ZnS (110) with a Cr overlayer / r2SCAN with HSE06 band edges (remark: this method failed a lab check: a barrier's change between two contacts on one III–V crystal; this method failed a lab check: a barrier's change between two nitrides or other such compounds on Si or Ge) / Φ_Bn: 1.30 eV / Φ_Bp: 2.05 eV
TiSi2 (021) (Cmcm)/Sb2Se3 (101) interface / r2SCAN+rVV10 with HSE06 band edges (remark: this method failed a lab check: a barrier's change between two metals on one substrate) / Φ_Bn: 0.35 eV / Φ_Bp: 1.00 eV
WSi2 (001)/Y3TaO7 (010) interface / r2SCAN+rVV10 with HSE06 band edges (remark: this method failed a lab check: a barrier's change between two metals on one substrate) / Φ_Bn: 1.98 eV / Φ_Bp: 3.09 eV
AlN (0001) with a Mo2C overlayer / r2SCAN with HSE06 band edges (remark: this method failed its lab check) / Φ_Bn: 1.45 eV / Φ_Bp: 4.16 eV
P63/mmc Hf(0001) on I-42d ZnSnP2(101) / r2SCAN+rVV10 with HSE06 band edges (remark: this method failed a lab check: a barrier's change between two metals on one substrate) / Φ_Bn: 1.00 eV / Φ_Bp: 0.71 eV
Sb (0001)/fluorite-type ThO2 (111) / r2SCAN+rVV10 with HSE06 band edges / Φ_Bn: 3.38 eV
Au (001)/Ga2O3 (100) (β-gallia type) / r2SCAN+rVV10 with HSE06 band edges / Φ_Bn: 0.99 eV [measured: Au on Ga2O3 (β): Schottky barrier for electrons = 1.71 eV (1.1e+17 carriers per cm³, n-type, e-beam evaporated contact, ideality factor 1.09, inhomogeneous barrier, I-V)]
AlGaN2 (10-10) with a La overlayer / r2SCAN with HSE06 band edges (remark: this method failed its lab check) / Φ_Bn: 1.62 eV / Φ_Bp: 2.56 eV
R-3m Bi(0001) on Amm2 BaTiO3(010) / r2SCAN+rVV10 with HSE06 band edges (remark: this method failed a lab check: a barrier's change between two metals on one substrate) / Φ_Bn: 0.57 eV / Φ_Bp: 2.95 eV
Al (111)/K-terminated cubic perovskite-type KMgF3 (001) / r2SCAN+rVV10 with HSE06 band edges (remark: the interface didn't stay intact) / Φ_Bn: 2.87 eV
Fm-3m Rh2P(110) on Pnma CaZrO3(100) / r2SCAN+rVV10 with HSE06 band edges (remark: this method failed a lab check: a barrier's change between two metals on one substrate) / Φ_Bn: 2.36 eV / Φ_Bp: 3.27 eV
P63/mmc NiSb(0001) on Pmn21 Cu2CdSiSe4(010) / r2SCAN+rVV10 with HSE06 band edges (remark: this method failed a lab check: a barrier's change between two metals on one substrate) / Φ_Bn: 0.36 eV / Φ_Bp: 1.21 eV
monolayer MoS2/Td-WTe2 / r2SCAN+rVV10 with HSE06 band edges (remark: this method failed a lab check: a barrier's change between two contacts, against spectra) / Φ_Bn: 0.464 eV / Φ_Bp: 1.614 eV
YPt2 (100)/BeAl2O4 (101) interface / r2SCAN+rVV10 with HSE06 band edges (remark: this method failed a lab check: a barrier's change between two metals on one substrate) / Φ_Bn: 4.27 eV / Φ_Bp: 4.14 eV
NbAs (101)/ZnAl2Te4 (100) interface / r2SCAN+rVV10 with HSE06 band edges (remark: this method failed a lab check: a barrier's change between two metals on one substrate) / Φ_Bn: 1.40 eV / Φ_Bp: 0.80 eV
Ni (100)/SrSiO3 (100) interface / r2SCAN+rVV10 with HSE06 band edges (remark: this method failed a lab check: a barrier's change between two metals on one substrate) / Φ_Bn: 2.19 eV / Φ_Bp: 4.26 eV
P6/mmm MgB2(0001) on Pmc21 InGaN2(100) [wurtzite (11-20)] / r2SCAN+rVV10 with HSE06 band edges (remark: this method failed a lab check: a barrier's change between two metals on one substrate) / Φ_Bn: -0.50 eV / Φ_Bp: 2.09 eV
4H-SiC (000-1) with a ZrAg overlayer / r2SCAN with HSE06 band edges (remark: this method failed its lab check) / Φ_Bn: 2.19 eV / Φ_Bp: 0.95 eV
Al2Si2O7/InGaAs2 / r2SCAN with hybrid band edges (remark: a learned potential made the glass; this method failed its lab check) / conduction-band offset ΔE_c (barrier for electrons): 4.324 eV / valence-band offset ΔE_v (barrier for holes): 3.711 eV
Ge (110) with a CaSi overlayer / r2SCAN with HSE06 band edges / Φ_Bn: 0.58 eV / Φ_Bp: 0.08 eV
Hf3Si2 on InGaAs2(110) / r2SCAN with HSE06 band edges (remark: this method failed a lab check: a barrier's change between two contacts on one III–V crystal; this method failed a lab check: a barrier's change between two nitrides or other such compounds on Si or Ge) / Φ_Bn: -0.13 eV / Φ_Bp: 0.65 eV
monolayer ZrS2/Re (0001) / r2SCAN+rVV10 with HSE06 band edges (remark: this method failed a lab check: a barrier's change between two contacts, against spectra) / Φ_Bn: 0.429 eV / Φ_Bp: 1.557 eV
Al (001)/wurtzite-type ZnO (10−10) / r2SCAN+rVV10 with HSE06 band edges / Φ_Bn: -0.38 eV [measured: Al on ZnO: Schottky barrier for electrons = 0 eV (single crystal, nonpolar face, vacuum-cleaved)]
HoS (100)/Bi2Al4O9 (010) interface / r2SCAN+rVV10 with HSE06 band edges (remark: this method failed a lab check: a barrier's change between two metals on one substrate; 4f levels left out) / Φ_Bn: 0.65 eV / Φ_Bp: 3.21 eV
LaSi on InAlP2(110) / r2SCAN with HSE06 band edges (remark: this method failed a lab check: a barrier's change between two contacts on one III–V crystal; this method failed a lab check: a barrier's change between two nitrides or other such compounds on Si or Ge) / Φ_Bn: 1.11 eV / Φ_Bp: 1.13 eV
R-3m Sb(0001) on Cmce BaSiN2(010) / r2SCAN+rVV10 with HSE06 band edges (remark: this method failed a lab check: a barrier's change between two metals on one substrate) / Φ_Bn: 3.66 eV / Φ_Bp: 0.47 eV
Pt3Sn (111)/wurtzite-type AlN (10−10) / r2SCAN+rVV10 with HSE06 band edges / Φ_Bn: 3.52 eV
6H-SiC (000-1) with a LaCu2 overlayer / r2SCAN with HSE06 band edges (remark: this method failed its lab check) / Φ_Bn: 1.96 eV / Φ_Bp: 0.95 eV
HfNi2Si2 on 3C-SiC(001) / r2SCAN with HSE06 band edges (remark: this method failed its lab check) / Φ_Bn: 0.70 eV / Φ_Bp: 1.52 eV
Ge (100) with a TiCu2Al overlayer / r2SCAN with HSE06 band edges (remark: this method failed its lab check) / Φ_Bn: 0.32 eV / Φ_Bp: 0.33 eV
AlN (10-10) with an YIr2 overlayer / r2SCAN with HSE06 band edges (remark: this method failed its lab check) / Φ_Bn: 3.18 eV / Φ_Bp: 2.43 eV
Ga2AsSb (001) with a TiIr overlayer / r2SCAN with HSE06 band edges (remark: this method failed its lab check) / Φ_Bn: 0.02 eV / Φ_Bp: 0.39 eV